With r²SCAN, we obtain for Pd₄InGaAl₄ (space group C2/m, no. 12) an average distance between Ga and its 6 nearest neighbours of 2.581 Å and an average distance between In and its 6 nearest neighbours of 2.687 Å.

Calculations on Ba₁₀LaMg (space group I4/mmm, no. 139) with MACE-MPA-0 (machine-learned potential) (remark: doubtful: it relaxed to a cell whose proportions differ from the given one's by over 8%) yield a volume of 56.2 Å³/atom.

Calculations on Zn₃WN₄ (space group I4̄2m, no. 121) with r²SCAN+D3(BJ)+SOC (remark: doubtful) yield a harmonic average of the effective mass of holes over crystal directions of 0.832 m_e.

Calculations on Cs₂ScAlTe₄ (space group C2, no. 5) (biaxial ε_∥ = +3%, (001) plane) with DD-r²SCANH yield a calculated energy gap of 3.69 eV.

Calculations on SrCaPt₃Zn (space group R3m, no. 160) (uniaxially strained by -0.75% along [11̄00]) with r²SCAN yield a density of states within about 0.2 eV of the Fermi energy of 0.280 states/eV per atom, a strain energy E_s of 0.565 meV per atom and a uniaxial stress σ (positive in tension) of -1.256 GPa.

With SevenNet-l3i5 (machine-learned potential), we obtain for K₂AuF (space group R3̄m, no. 166) a G_H of 7.11 GPa, a VRH Young's modulus of 17.40 GPa, a c11 of 19.65 GPa, a c12 of 8.37 GPa, a c13 of 4.88 GPa and a c33 of 19.22 GPa.

With r²SCAN, we obtain for CoB (space group Cmcm) a density of states within about 0.2 eV of the Fermi energy of 0.325 states/eV per atom, an average v_F of 3.296 10⁵ m/s, an isotropically averaged Drude plasma energy of 3.662 eV and a direction-averaged resistivity scaling figure of merit (ρ_0λ) of 13.38 10⁻¹⁶ Ω m².

With GGA-PBEsol, we obtain for cesium silver bismuth bromide double perovskite (under an applied pressure of 6 GPa) a min. optical phonon freq. at Γ (imag. as negative) of -33.41 cm-1.

With GGA-PBEsol, we obtain for GaAlN₂ (space group Pmn2₁, no. 31) (-4.5% biaxial strain parallel to (001), zero out-of-plane strain) a strain energy E_s of 77.12 meV per atom and a mean in-plane stress (negative in compression) of -26.93 GPa.

Calculations on BaAuSnGe₂ (space group I4mm, no. 107) with r²SCAN yield a density of states within about 0.4 eV of the Fermi energy of 0.281 states/eV per atom, a maximum phonon frequency at Γ (simulation cell) of 175.9 cm-1 and a BaAuSn₃–BaAuGe₃ mixing energy (I4mm endmembers as reference) of 10.51 meV per atom.

With PET-OMAD-S (machine-learned potential), we obtain for ScCu₄Ga (space group Cmmm, no. 65) a min. optical phonon freq. at Γ (imag. as negative) of 30.35 cm-1.

With GGA-PBEsol, we obtain for Cu₂Ag (space group Fd3̄m, no. 227) an isotropically averaged Drude plasma energy of 6.838 eV and a direction-averaged resistivity scaling figure of merit (ρ_0λ) of 9.389 10⁻¹⁶ Ω m².

Calculations on Ta2Nb3Mn (space group R-3m) with HSE yield a min. optical phonon freq. at Γ (imag. as negative) of 105.0 cm-1.

Calculations on Cs₃Au₂I (space group Immm, no. 71) with MACE-MPA-0+D3(BJ) (machine-learned potential) yield a G_H of 4.43 GPa, a VRH Young's modulus of 11.59 GPa, a Poisson's ratio ν_H in the Hill approximation of 0.308, an isotropic aggregate V_P of 1.752 km s⁻¹, an aggregate shear-wave velocity V_S of 0.923 km s⁻¹ and an elastic Debye temperature θ_D of 84.00 K.

Calculations on Pd₅Ge (space group C2/m, no. 12) with vdW-DF3-opt1 yield a density of states within about 0.2 eV of the Fermi energy of 0.625 states/eV per atom.

Calculations on Ca₂Rh₂Hg (space group Immm, no. 71) with HISS yield a min. optical phonon freq. at Γ (imag. as negative) of 82.58 cm-1.

With r²SCAN+SOC, we obtain for PdPtH₆ (space group R3̄, no. 148) a density of states within about 0.2 eV of the Fermi energy of 0.128 states/eV per atom.

With PET-OMAD-S (machine-learned potential), we obtain for TiNbGe4 (space group F222) a ΔH_f of -0.49 eV atom⁻¹.

With r²SCAN, we obtain for CaAuAs (space group P-6m2) (+4.5% uniaxial strain along [1-100]) (remark: without LO-TO splitting) a maximum zone-center phonon frequency (no LO-TO splitting) of 182 cm-1.

Calculations on CsLiSnCl₆ (space group P312, no. 149) with r²SCAN yield a volume of 32.3 Å³/atom.

With HISS, we obtain for RhPdAs (space group P4/nmm, no. 129) a c33 of 340.5 GPa, a c44 of 40.07 GPa, a Poisson's ratio ν_H in the Hill approximation of 0.348, an isotropic aggregate V_P of 4.973 km s⁻¹, an aggregate shear-wave velocity V_S of 2.398 km s⁻¹ and an elastic Debye temperature θ_D of 323.9 K.

With GGA-PBEsol, we obtain for V2In (space group I4/mmm) (-1% biaxial strain in the (001) plane) a min. optical phonon freq. at Γ (imag. as negative) of 164.6 cm-1.

With AM05, we obtain for MgHgTe2 (space group Pmn21) a m_e* of 0.05 m_e.

With GGA-PBEsol, we obtain for La₄Hf₃ZrGe₄ (space group C2/m, no. 12) a ΔH_f of -0.64 eV atom⁻¹.